Calculations on an Al atom (in C2H6Al; bonded to 2 C, and to 2 N of the surface) of reacted AlMe3 (split into C2H6Al (on Al and N) and CH3 (on Al)) on bare AlN(10-10) surface (coverage 1.08 per nm²) with PBEsol ΔSCF on r2SCAN+rVV10 geometries (remark: its lab check passed, but had no case like this; its calibration, in a metal, may not carry over; other products may be lower) yield an Al 2p3/2 BE (vs. E_vac of the adsorbate-free surface, one-point calibration to experiment) of 78.46 eV. Calculations on an Al atom (bonded to 3 C, and to O of the surface) of intact adsorbed AlMe3 on silanol-terminated α-quartz SiO2(0001) slab (geminal SiOH: 9.7 nm⁻²) (coverage 0.70 per nm²) with r2SCAN ΔSCF on r2SCAN+rVV10 geometries (remark: its lab check passed, but had no case like this; its calibration, in a metal, may not carry over) yield an Al 2p3/2 BE (vs. E_vac of the adsorbate-free surface, one-point calibration to experiment) of 77.90 eV. With PBEsol ΔSCF on r2SCAN+rVV10 geometries, we obtain for a surface Al atom (bonded to 3 O, and to F of the adsorbate; 0.5 Å above the adsorbate-free surface's top heavy atom) beside reacted HF (split into F (on Al) and H (on O)) on pristine α-Al2O3(0001) (coverage 0.73 per nm²) (remark: its lab check passed, but had no case like this; its calibration, in a metal, may not carry over; other products may be lower) an Al 2p3/2 BE (vs. E_vac of the adsorbate-free surface, one-point calibration to experiment) of 78.48 eV. Calculations on a surface Al atom (bonded to 6 Ru and 3 Al, and to 2 C and Cr of the adsorbate; 0.1 Å below the adsorbate-free surface's top heavy atom) beside reacted Cr(CO)6 (split into C5CrO5 (on Al and Ru) and CO (on Al and Ru)) on bare RuAl(110) surface (coverage 1.00 per nm²) with RPBE ΔSCF on r2SCAN+rVV10 geometries (remark: its lab check passed, but had no case like this; its calibration, in a metal, may not carry over; other products may be lower) yield an Al 2p3/2 core-level binding energy relative to EF (calibrated against one experimental peak) of 72.35 eV. With RPBE ΔSCF on r2SCAN+rVV10 geometries, we obtain for a surface Al atom (bonded to 9 Al, and to Si of the adsorbate; 0.2 Å above the adsorbate-free surface's top heavy atom) beside intact adsorbed SiH2Cl2 on clean (111) surface of aluminum (coverage 0.91 per nm²) (remark: its lab check passed, but had no case like this; partly dissociated, with a bond stretched by over 18%; at best metastable, as a reacted form is lower) an Al 2p3/2 core-level binding energy relative to EF (calibrated against one experimental peak) of 72.63 eV and an aluminum 2p3/2 core-electron binding energy shift (ΔCEBE) from the same level in the substrate of -0.02 eV.